Crystal & Symmetry & System & Method & Result & experiment \\
\hline
HfFeSi & Pnma, No. 62 & - & r2SCAN & calculated density 9.75 g/cm³; formation energy with respect to competing phases -60 meV per atom; cohesive energy 5.92 eV/atom; Fermi-level density of states 0.21 per eV per atom & - \\
Ti3Ga2Al3 & Pmmm, No. 47 & - & r2SCAN & calculated density 4.86 g/cm³; formation energy with respect to competing phases 19 meV per atom; cohesive energy 4.28 eV/atom; Fermi-level density of states 0.45 per eV per atom & - \\
YMg4Cu & Cmmm & - & r2SCAN & calculated density 3.14 g/cm³; formation energy with respect to competing phases -2 meV per atom; cohesive energy 2.60 eV/atom; Fermi-level density of states 0.49 per eV per atom & - \\
ZrSiS & P4/nmm, No. 129 & ISPIN = 1 & r2SCAN & calculated density 4.90 g/cm³; cohesive energy 5.78 eV/atom; Fermi-level density of states 0.119 per eV per atom & ZrSiS (tetragonal, P4/nmm): density = 4.91 g/cm³ (directly measured density) \\
Tm2Co3Ga9 & Cmcm, No. 63 & - & r2SCAN & calculated density 8.97 g/cm³; formation energy with respect to competing phases -7 meV per atom; Fermi-level density of states 0.34 per eV per atom & - \\
Y3Rh & Pnma, No. 62 & - & r2SCAN & calculated density 5.63 g/cm³; formation energy with respect to competing phases -7 meV per atom; cohesive energy 4.97 eV/atom; Fermi-level density of states 0.91 per eV per atom & - \\
hexagonal CdSe & - & - & r2SCAN+rVV10 & calculated density 5.59 g/cm³; formation energy with respect to competing phases -376 meV per atom; cohesive energy 2.74 eV/atom & density = 5.67 g/cm³ (hexagonal), cohesive energy = 484 kJ/mol (heats of formation) \\
YHf2N3 & I4/mmm, No. 139 & - & r2SCAN & calculated density 10.88 g/cm³; formation energy with respect to competing phases 84 meV per atom; Fermi-level density of states 0.22 per eV per atom & - \\
Zr4MoN4 & I4/m, No. 87 & - & r2SCAN & calculated density 7.49 g/cm³; formation energy with respect to competing phases 154 meV per atom; cohesive energy 6.86 eV/atom; Fermi-level density of states 0.19 per eV per atom & - \\
ZnBe2Te3 & Cc, No. 9 & - & r2SCAN+rVV10 & calculated density 5.34 g/cm³; formation energy with respect to competing phases 9 meV per atom; cohesive energy 3.30 eV/atom & - \\
Mo9Se11 & P63/m & - & r2SCAN & calculated density 5.96 g/cm³; formation energy with respect to competing phases 52 meV per atom; cohesive energy 4.49 eV/atom; Fermi-level density of states 0.45 per eV per atom & - \\
Ti3IrO & Cmcm, No. 63 & - & vdW-DF-cx & calculated density 8.86 g/cm³; formation energy with respect to competing phases -5 meV per atom; Fermi-level density of states 0.72 per eV per atom & - \\
Ag5Al6 & C2/m & - & r2SCAN & calculated density 6.43 g/cm³; formation energy with respect to competing phases 53 meV per atom; cohesive energy 3.25 eV/atom; Fermi-level density of states 0.31 per eV per atom & - \\
Ra5CrN5 & C2/m, No. 12 & - & r2SCAN+rVV10 & calculated density 7.21 g/cm³; formation energy with respect to competing phases -33 meV per atom; cohesive energy 4.10 eV/atom & - \\
PbBiO2Br & I4mm, No. 107 & - & r2SCAN & calculated density 8.46 g/cm³; formation energy with respect to competing phases 14 meV per atom; cohesive energy 3.75 eV/atom & - \\
La4Ti3O12 & R-3 & - & r2SCAN+rVV10 & calculated density 6.39 g/cm³; formation energy with respect to competing phases -10 meV per atom; cohesive energy 7.19 eV/atom & - \\